DFT results

## tetragonal KTlI2 (P4/mmm, tetragonal), neutral Cu interstitial defect (Cu_i), calculated in a cell of 32 atoms
PBE results
net μ_spin per cell: 1 μB
maximum local spin moment: 0.139 μB

## orthorhombic Si2N2O (disilicon dinitride oxide) (Cmc21, orthorhombic), substitutional C impurity at the N site (CN), substitution level 1/12
PBE results
lattice constant a: 8.978 Å
b-axis length: 5.578 Å
cell parameter along the c axis: 4.933 Å
average distance from the dopant site to its 3 nearest neighbors: 1.818 Å
change in average atomic volume: 1.463 %

## monoclinic WMoO6 (Pm, monoclinic), substitutional Ta impurity at the W site (TaW), substitution level 1/4
rVV10 results
lattice constant a: 3.895 Å
b-axis length: 3.757 Å
cell parameter along the c axis: 7.285 Å
average distance from the dopant site to its 5 nearest neighbors: 1.962 Å
change in average atomic volume: 0.666 %

## trigonal Ga3P2Sb (P3m1, trigonal), neutral Cu interstitial defect (Cu_i), calculated in a cell of 24 atoms
PBEsol results
maximum host-atom displacement: 0.444 Å

## B3 beryllium telluride(110) surface, film 9.9 angstroms in thickness
PBEsol results
ionization energy: 5.28 eV

## orthorhombic Hf4CN3 (Cmmm, orthorhombic)
PBEsol results
density of states N(E) averaged over approximately EF ± 0.4 eV: 0.252 states/eV per atom

## tetragonal Mn2CoNi(110) surface (P4/mmm, tetragonal), film 8.1 angstroms in thickness
BLYP results
magnetic moment: 2.05 μ_B/atom

## trigonal InGa3TeSe3 (P3m1, trigonal), substitutional Bi impurity at the Se site (BiSe) (site 2 of 3), Bi doping level: 16.7%
PBE+D3(BJ) results
theoretical highest occupied to lowest unoccupied eigenvalue gap: 0.000 eV